Electrons in Mg2GaPN4 (Pmn21) was studied in HSE06+SOC, where its Seebeck coefficient S at T = 600 K and doping concentration 1e+18 cm⁻³ equals -444 uV/K, its Seebeck coefficient S at T = 600 K and doping concentration 1e+19 cm⁻³ equals -251 uV/K and its Seebeck coefficient S at T = 600 K and doping concentration 1e+20 cm⁻³ equals -93 uV/K.
Hole-type charge carriers in 3R-CaGe$_2$ was studied in r2SCAN+SOC (remark: The undoped crystal's own electrons and holes change the coefficient by 10 μV/K or more up to 10²⁰ per cm³ at 300 K, up to 10²⁰ at 600 K and up to 10²⁰ at 900 K, and the second set's often at heavier doping and lower temperature too. Those values, of which some even have their sign reversed, hang on the overlap, and on giving electrons and holes the same relaxation time. r2SCAN can close a real gap), where its Seebeck coefficient S at T = 900 K and doping concentration 1e+18 cm⁻³ equals -51 uV/K, its Seebeck coefficient S at T = 900 K and doping concentration 1e+19 cm⁻³ equals -51 uV/K, its Seebeck coefficient S at T = 900 K and doping concentration 1e+20 cm⁻³ equals -47 uV/K and its Seebeck coefficient S at T = 900 K and doping concentration 1e+21 cm⁻³ equals 19 uV/K.
Within r2SCAN+U and HSE06, CaFe$_2$Si$_4$O$_{12}$ (C2, monoclinic) is found to have a C$_{11}$ of 208 GPa, a C$_{12}$ of 77.7 GPa, a C$_{13}$ of 62.7 GPa, a C$_{22}$ of 191 GPa, a C$_{23}$ of 75.2 GPa and a C$_{33}$ of 272 GPa.
Within r2SCAN+rVV10, K$_2$Bi$_8$Se$_{13}$ (C2/m, monoclinic) is found to have a K phonon band center of 104 cm^-1, a Bi phonon band center of 74 cm^-1 and a Se phonon band center of 122 cm^-1.
Ca$_2$Bi$_2$O$_2$S$_3$ (C2/m, monoclinic) was studied in HSE06+SOC, where its intrinsic conductivity per unit relaxation time (σ/τ) along the best-conducting principal axis at T = 900 K equals 0.00026 ×10¹⁸ per Ω m s, its undoped electrical conductivity over relaxation time along the second principal axis at 900 K equals 7.9e-05 ×10¹⁸ per Ω m s and its σ/τ (no doping, third principal direction, T = 900 K) equals 3.1e-05 ×10¹⁸ per Ω m s.
Hole-type charge carriers in LuAgSi (P$\bar{6}$2m, hexagonal) was studied in r2SCAN+SOC (remark: The undoped crystal's own electrons and holes change the coefficient by 10 μV/K or more up to 10²¹ per cm³ at 300 K, up to 10²¹ at 600 K and up to 10²¹ at 900 K, and the second set's often at heavier doping and lower temperature too. Those values, of which some even have their sign reversed, hang on the overlap, and on giving electrons and holes the same relaxation time. r2SCAN can close a real gap. HSE06 gives these bands no gap), where its Seebeck coefficient S at T = 900 K and doping concentration 1e+18 cm⁻³ equals -3 uV/K, its Seebeck coefficient S at T = 900 K and doping concentration 1e+19 cm⁻³ equals -2 uV/K, its Seebeck coefficient S at T = 900 K and doping concentration 1e+20 cm⁻³ equals 2 uV/K and its Seebeck coefficient S at T = 900 K and doping concentration 1e+21 cm⁻³ equals 45 uV/K.
Within r2SCAN, KBiO2 (C2/c) (remark: without LO-TO splitting) is found to have a maximum zone-center phonon frequency (no LO-TO splitting) of 538 cm^-1.
Electrons in Tl3ScF6 (Fm-3m) was studied in r2SCAN+SOC, where its Seebeck coefficient S at T = 600 K and doping concentration 1e+18 cm⁻³ equals -691 uV/K, its Seebeck coefficient S at T = 600 K and doping concentration 1e+19 cm⁻³ equals -493 uV/K, its Seebeck coefficient S at T = 600 K and doping concentration 1e+20 cm⁻³ equals -296 uV/K and its Seebeck coefficient S at T = 600 K and doping concentration 1e+21 cm⁻³ equals -112 uV/K.
GdBi$_2$O$_4$I (P4/mmm, tetragonal) (temp. 300 K) was studied in r2SCAN, where its cubic force at classical thermal amplitudes (% of harmonic) equals 16, its 4ph percentage of the scattering rate of heat-carrying modes equals 14 and its percent of lattice heat conduction due to interband phonon tunneling equals 4.
Within r2SCAN+SOC, hole-type charge carriers in ZnGa$_2$Se$_2$S$_2$ (C2, monoclinic) is found to have a maximum power factor per unit relaxation time (PF/τ) for Seebeck magnitudes ≥ 100 μV/K at 300 K of 12 ×10¹⁰ W/(m K² s).
RbGaS$_2$ (C2/c, monoclinic) was studied in r2SCAN+rVV10, where its vibrational Helmholtz energy A$_{vib}$ at 50 K equals 33 meV per atom, its vibrational Helmholtz energy A$_{vib}$ at 100 K equals 29 meV per atom, its vibrational Helmholtz energy A$_{vib}$ at 200 K equals 8 meV per atom, its vibrational Helmholtz energy A$_{vib}$ at 298 K equals -23 meV per atom, its vibrational Helmholtz energy A$_{vib}$ at 600 K equals -160 meV per atom and its vibrational Helmholtz energy A$_{vib}$ at 1000 K equals -401 meV per atom.
NdPt$_4$In (F$\bar{4}$3m, cubic) was studied in r2SCAN (remark: has imaginary modes; without LO-TO splitting), where its maximum zone-center phonon frequency (no LO-TO splitting) equals 227 cm^-1.